crystal  space group  system  functional  remark  substitution energy E$_{sub}$ [eV]
WMo2Si6  C222  Ga substituting for Si (next to 4 Mo, 5 Si and 1 W), 1 in 24  r2SCAN+D3(BJ)-ATM  -  0.16
SnSi$_{2}$Ge$_{3}$  P1  gallium substitutional on tin (GaSn) (site 2 of 2), substituted fraction x = 1/4  DFT-PBEsol  -  -0.20
HfSn3S8  Cm  Sb substituting for Sn (site 3 of 3), 1 in 6  r2SCAN+D3(BJ)  -  1.14
ZrSnSSe$_{3}$  P3m1  phosphorus substitutional on sulfur (PS), substituted fraction x = 1/4  DFT (LDA)  -  2.34
AlGaH$_{6}$  Imma  mercury substitutional on aluminum (HgAl), substituted fraction x = 1/4  DFT-PBE  -  2.92
WAl$_{4}$  I4/m  tantalum substitutional on tungsten (TaW), substituted fraction x = 1/5  RPBE  doubtful: it includes the strain energy of another functional's geometry  -0.34
SnSi$_{5}$C$_{6}$  P3m1  gallium substitutional on tin (GaSn), substituted fraction x = 1/4  SevenNet-l3i5 (machine-learned potential)  -  -1.52
MgPd$_{6}$Au  P4/mmm  silver substitutional on palladium (AgPd) (next to 4 Au and 8 Pd), substituted fraction x = 1/24  DFT-PBE  doubtful: it includes the strain energy of another functional's geometry  0.05
MgCdSn2O6  R3  Sb substituting for Cd, 1 in 4  DFT-PBEsol  doubtful  1.54
InAlPAs  P3m1  S substituting for P, 1 in 9  SevenNet-0 (machine-learned potential)  -  -0.38
inverse spinel MgGa2O4  Imma  Ti substituting for Ga (6-fold site), 1 in 8  MACE-MPA-0 (machine-learned potential)  -  -2.57
WNb$_{3}$  Pmmm  rhenium substitutional on niobium (ReNb) (site 2 of 3), -0.8% (100) biaxial strain ({110} of the parent cubic lattice), 1 out of 24 replaced  PET-OMat-S (machine-learned potential)  -  -0.78
VSiC$_{2}$  P3m1  boron substitutional on silicon (B$_\text{Si}$) (site 2 of 2), substituted fraction x = 1/8  DFT-PBE  -  1.77
TiWCS  P-6m2  bromine substitutional on sulfur (BrS) (next to 6 W), substituted fraction x = 1/8  DFT-PBEsol  -  1.84
Cd$_{2}$ZnTe$_{3}$  P3m1  indium substitutional on zinc (InZn), substituted fraction x = 1/4  DFT (LDA)  doubtful: it includes the strain energy of another functional's geometry  0.84
In$_{3}$GaTe$_{2}$Se$_{2}$  P3m1  chlorine substitutional on selenium (ClSe) (next to 3 Ga), substituted fraction x = 1/8  PBE+D3(BJ)  -  0.14
GeSi5  P-3m1  Bi substituting for Ge, 1 in 8  PET-OMat-S (machine-learned potential)  -  1.64
argutite (GeO$_{2}$)  -  aluminum substitutional on germanium (AlGe), substituted fraction x = 1/8  DFT-PBEsol  doubtful  -1.85
orthorhombic GeS  Pnma  Te substituting for S, 1 in 16  MACE-MPA-0 (machine-learned potential)  doubtful: it includes the strain energy of another functional's geometry  0.63
HgTeWO6  P-421m  Bi substituting for Te, 1 in 4  DFT-PBE  doubtful  0.71
TaWS$_{4}$  P-6m2  bismuth substitutional on tantalum (BiTa), substituted fraction x = 1/4  r2SCAN+D3(BJ)  -  5.58
Ge$_{4}$SSe$_{3}$  -  phosphorus substitutional on sulfur (PS) in a sheet, substituted fraction x = 1/4  DFT-PBEsol  doubtful  1.43
Cd$_{2}$SnS$_{2}$Se  I4mm  silver substitutional on tin (AgSn), substituted fraction x = 1/5  PET-OMAD-S (machine-learned potential)  -  0.55
Hf$_{2}$Ta$_{2}$NbC$_{5}$  C2/m  sulfur substitutional on carbon (SC) (next to 1 Hf, 2 Nb and 3 Ta), substituted fraction x = 1/15  PET-OMat-S (machine-learned potential)  -  0.58
Zn$_{4}$SeS$_{3}$  P-43m  gallium substitutional on zinc (GaZn), substituted fraction x = 1/16  DFT-PBEsol  -  1.53
Li6CoCl8  I4/mmm  Mg substituting for Li, 1 in 12  PET-OMat-S (machine-learned potential)  -  -0.07
ZrTi$_{2}$PdSi$_{4}$  Pm  cobalt substitutional on palladium (CoPd), substituted fraction x = 1/4  DFT-r2SCAN  doubtful: it includes the strain energy of another functional's geometry  0.37
Cd$_{2}$SeTe  P-4m2  arsenic substitutional on tellurium (AsTe), 1-in-8 doping, with -2.4% equibiaxial strain parallel to (001)  DFT-PBEsol  doubtful  1.28
cubic Laves phase HfFe$_{2}$  -  zinc substitutional on iron (ZnFe), substituted fraction x = 1/16  DFT-r2SCAN  doubtful: it includes the strain energy of another functional's geometry  0.66
eta2-AlCu  -  silicon substitutional on aluminum (SiAl) (next to 6 Al and 6 Cu), substituted fraction x = 1/15  DFT-PBEsol  -  0.51
TaSn$_{2}$S$_{5}$Se  P3m1  iodine substitutional on sulfur (IS) (site 4 of 5), substituted fraction x = 1/20  r2SCAN+D3(BJ)  -  0.18
CoAgAl4  R-3m  Pd substituting for Co, 1 in 4  PET-OMat-S (machine-learned potential)  -  -0.81